compound & system & functional & remark & result \\
\hline
TiCpCl adsorbed on Si-terminated C49-TiSi2(021) (axes a < c < b) & - & rev-vdW-DF2 & this method missed its lab check; the surface itself rearranges & formation energy (against Ti(s), CH4(g), HCl(g) and H2(g)) 1.60 eV \\
Mo(321) with adsorbed CCCCC & - & optB88-vdW//rev-vdW-DF2 & the same calculation in rev-vdW-DF2 missed its lab check & formation energy (against CH4(g) and H2(g)) 5.63 eV \\
Ru(cymene) adsorbed on Ru(0001) & cymene: p-cymene & RPBE//rev-vdW-DF2 & the same calculation in rev-vdW-DF2 missed its lab check & formation energy (against Ru(s), CH4(g) and H2(g)) 10.37 eV \\
interstitial O in amorphous InGaZnO4 of low density (5.53 g/cm³) & at a site where it rests at charge 0 as a peroxide ion, with O bonded to Zn at 2.00 Å, Ga at 2.05 Å, In at 2.38 Å, and O bonded to Zn at 1.97 Å, Zn at 2.11 Å, Fermi level at the conduction band minimum, against ½O2 & r²SCAN & a learned potential made the glass; not checked against measurements, and a related check on crystals missed; one site in one model & formation energy (charge 0) 0.87 eV \\
AlCpI adsorbed on Al/Ir-terminated IrAl(110) & - & RPBE//rev-vdW-DF2 & the same calculation in rev-vdW-DF2 missed its lab check & formation energy (against Al(s), CH4(g), HI(g) and H2(g)) 3.74 eV \\
MoH(NH3)Cp2 adsorbed on Mo/N-terminated β-Mo2N(001) & - & optB88-vdW//rev-vdW-DF2 & the same calculation in rev-vdW-DF2 missed its lab check & formation energy (against Mo(s), CH4(g), NH3(g) and H2(g)) 8.04 eV \\
F interstitial in amorphous In-Ga-O (In:Ga = 1:2) & at a site where it rests at charge -1 as a fluoride ion, with F bonded to In at 2.11 Å, Ga at 2.12 Å, In at 2.46 Å, Fermi level at the conduction band minimum, against ½F2 & DD-PBE0 & a learned potential made the glass; not checked against measurements; one site in one model & formation energy (charge -1) -3.70 eV \\
chlorine-on-oxygen substitutional defect in amorphous indium-gallium-zinc oxide (In:Ga:Zn molar ratio of 10:1:1) & at an O site originally bonded to In at 2.01 Å, In at 2.12 Å, In at 2.14 Å, Fermi level at the conduction band minimum, against ½Cl2 and ½O2 & HISS & a learned potential made the glass; not checked against measurements; one site in one model & formation energy (charge +1) 1.68 eV; formation energy (charge -1) 2.69 eV \\
interstitial oxygen in amorphous Ga₂O₃ & at a site where it rests at charge 0 as a peroxide ion, with O bonded to Ga at 2.07 Å, Ga at 2.08 Å, and O bonded to Ga at 1.92 Å, Ga at 1.96 Å, Fermi level at the conduction band minimum, against ½O2 & DD-PBE0 & a learned potential made the glass; not checked against measurements, and a related check on crystals missed; a single hole may be bound too weakly; one site in one model & formation energy (charge -1) -0.97 eV \\
interstitial H near the interface of amorphous HfO2 on amorphous InGa3Zn2O8 & 0.9 Å into the amorphous InGa3Zn2O8 from interface 2, bonded to 1 O at charge +1, bonded to 1 Hf + 2 Zn at charge -1, Fermi level at the VBM of amorphous InGa3Zn2O8, against H2 molecules & r²SCAN & one site in one model; not checked against measurements & formation energy (charge +1) -2.07 eV; formation energy (charge -1) 3.10 eV \\
PH adsorbed on Si-terminated tetragonal MoSi2(112) & - & optB88-vdW//rev-vdW-DF2 & the same calculation in rev-vdW-DF2 missed its lab check & formation energy (against PH3(g) and H2(g)) -0.84 eV \\
surface-bound RuH(PF₃)₂ on aluminum-terminated RuAl(100) & - & r2SCAN+rVV10//rev-vdW-DF2 & the same calculation in rev-vdW-DF2 missed its lab check & formation energy (against Ru(s), HF(g), PH3(g) and H2(g)) -6.45 eV \\
interstitial Cl in a non-crystalline In-Ga-Zn mixed oxide (In:Ga:Zn = 2:2:1 by moles of metal) & at a site where it rests at charge -1 as a chloride ion, with Cl bonded to Zn at 2.40 Å, In at 2.54 Å, Fermi level at the conduction band minimum, against ½Cl2 & HSE & a learned potential made the glass; not checked against measurements; one site in one model; includes a lasting rearrangement of the glass & formation energy (charge -1) -0.43 eV \\
O interstitial in amorphous In-Ga-O (In:Ga = 1:1) & at a site where it rests at charge 0 as a peroxide ion, with O bonded to Ga at 1.92 Å, In at 2.27 Å, and O bonded to Ga at 1.91 Å, Ga at 2.05 Å, Fermi level at the conduction band minimum, against ½O2 & DD-PBE0 & a learned potential made the glass; not checked against measurements, and a related check on crystals missed; one site in one model & formation energy (charge 0) 0.85 eV; formation energy (charge -2) -1.25 eV \\
interstitial O in a non-crystalline In-Ga-Zn mixed oxide (In:Ga:Zn = 5:1:3 by moles of metal) & at a site where it rests at charge 0 as a peroxide ion, with O bonded to Ga at 1.92 Å, In at 2.46 Å, In at 2.61 Å, and O bonded to Zn at 2.11 Å, In at 2.15 Å, Fermi level at the conduction band minimum, against ½O2 & HSE & a learned potential made the glass; not checked against measurements, and a related check on crystals missed; a single hole may be bound too weakly; one site in one model & formation energy (charge -1) 0.42 eV \\
Al(CH3CH(CH2)CH3) adsorbed on Al-terminated Al3Ta(110) & - & optB88-vdW//rev-vdW-DF2 & the same calculation in rev-vdW-DF2 missed its lab check & formation energy (against Al(s), CH4(g) and H2(g)) 2.28 eV \\
one added water molecule (whole or as two hydroxyls) in amorphous In-Zn oxide (In:Zn = 1:5) & at a site beside a void where it rests at charge 0 as two hydroxyls, with O bonded to Zn at 2.05 Å, Zn at 2.06 Å, Zn at 2.21 Å, and O bonded to Zn at 1.95 Å, Zn at 2.01 Å, Zn at 2.05 Å, Fermi level at the conduction band minimum, against water vapour & HISS & a learned potential made the glass; not checked against measurements, and a related check on crystals missed; without dispersion; one site in one model; includes a lasting rearrangement of the glass & formation energy (charge 0) -0.20 eV \\
adsorption system BHOC(CH₃)(CHC(CH₃)(O)) on rhodium (211) & - & RPBE//rev-vdW-DF2 & the same calculation in rev-vdW-DF2 missed its lab check; a bond is so stretched that an adsorbate may be little more than its pieces; some starts fell apart, so it may be short-lived & formation energy (against BH3(g), H2O(g), CH4(g) and H2(g)) 4.22 eV \\
fluorine-on-oxygen substitutional defect in amorphous indium-gallium-zinc oxide (In:Ga:Zn molar ratio of 2:3:1) & at an O site originally bonded to Ga at 1.86 Å, Ga at 2.06 Å, In at 2.20 Å, In at 2.23 Å, Fermi level at the conduction band minimum, against ½F2 and ½O2 & DD-PBE0 & a learned potential made the glass; not checked against measurements; one site in one model; includes a lasting rearrangement of the glass & formation energy (charge -1) 0.46 eV \\
SiHOH/RuSi(110) (CsCl-type, Ru/Si-terminated) & - & r2SCAN+rVV10//rev-vdW-DF2 & the same calculation in rev-vdW-DF2 missed its lab check & formation energy (against H2O(g), SiH4(g) and H2(g)) -1.87 eV \\
SiBrCl adsorbed on Si-terminated tetragonal WSi2(112) & - & rev-vdW-DF2 & this method missed its lab check & formation energy (against HCl(g), SiH4(g), HBr(g) and H2(g)) -2.46 eV \\
CH3CH(CH3)NCCH3 adsorbed on Si-terminated CoSi2(111) & - & r2SCAN+rVV10//rev-vdW-DF2 & the same calculation in rev-vdW-DF2 missed its lab check & formation energy (against CH4(g), NH3(g) and H2(g)) 3.55 eV \\
AlH(CH3) adsorbed on Al/Ni-terminated NiAl(110) & - & RPBE//rev-vdW-DF2 & the same calculation in rev-vdW-DF2 missed its lab check & formation energy (against Al(s) and CH4(g)) -0.11 eV \\
N on O's site in amorphous In-Zn oxide (In:Zn = 1:1) & at an O site originally bonded to Zn at 1.97 Å, Zn at 1.98 Å, Zn at 2.02 Å, In at 2.21 Å, Fermi level at the conduction band minimum, against ½N2 and ½O2 & r²SCAN & a learned potential made the glass; not checked against measurements, and a related check on crystals missed; one site in one model & formation energy (charge +1) 5.17 eV; formation energy (charge -1) 4.30 eV \\
F interstitial in amorphous In-Ga-O (In:Ga = 2:1) & at a site where it rests at charge -1 as a fluoride ion, with F bonded to In at 2.12 Å, In at 2.29 Å, In at 2.38 Å, Fermi level at the conduction band minimum, against ½F2 & HSE06 (relaxed in HSE06) & a learned potential made the glass; not checked against measurements; one site in one model & formation energy (charge -1) -2.80 eV \\
cyclo[CH(Si)CHCHCHCH] adsorbed on Si-terminated ZrSi2(021) (axes c < a < b) & - & optB88-vdW//rev-vdW-DF2 & the same calculation in rev-vdW-DF2 missed its lab check & formation energy (against SiH4(g), CH4(g) and H2(g)) 4.87 eV \\
Al-terminated Al₃Ti(110) slab with adsorbed cyclo[CCHCHCHCHCH] & - & RPBE//rev-vdW-DF2 & the same calculation in rev-vdW-DF2 missed its lab check & formation energy (against CH4(g) and H2(g)) 7.76 eV \\
an interstitial N2 molecule in amorphous Ga-Zn oxide (Ga:Zn = 5:1) & at a site beside a void where it rests at charge 0 as an N2 molecule, with N bonded to no metal, and N bonded to Zn at 2.44 Å, Fermi level at the conduction band minimum, against N2 gas & HISS & a learned potential made the glass; not checked against measurements; without dispersion; one site in one model & formation energy (charge 0) 1.83 eV \\
Ir(cyclo[CCH2CH2CHCHCH2CH2CH])(EtCp) adsorbed on Ir(211) & - & optB88-vdW//rev-vdW-DF2 & the same calculation in rev-vdW-DF2 missed its lab check & formation energy (against Ir(s), CH4(g) and H2(g)) 10.55 eV \\
surface-bound SiCl₂N(CH₃)₂ on PtSi (011) in the b < a < c axis setting, Si-terminated & - & rev-vdW-DF2 & this method missed its lab check & formation energy (against CH4(g), NH3(g), SiH4(g), HCl(g) and H2(g)) -1.93 eV \\
W(110) with adsorbed WI₂ & - & r2SCAN+rVV10//rev-vdW-DF2 & the same calculation in rev-vdW-DF2 missed its lab check; a bond is so stretched that an adsorbate may be little more than its pieces; some starts fell apart, so it may be short-lived & formation energy (against W(s), HI(g) and H2(g)) -3.81 eV \\
interstitial H near the a-Al₂O₃/a-In₃GaZn₂O₈ interface & 0.5 Å into the amorphous In3GaZn2O8 from interface 1, bonded to 1 O at charge +1, bonded to 1 Ga + 1 Zn at charge -1, Fermi level at the VBM of amorphous In3GaZn2O8, against H2 molecules & HISS & one site in one model; not checked against measurements & formation energy (charge +1) -3.91 eV; formation energy (charge 0) 2.37 eV; formation energy (charge -1) 4.93 eV \\